{"compound": "MgRbSb", "space_group": "P63/mmc", "method": "HSEsol", "average volume per atom [Å^3/atom]": 36.5}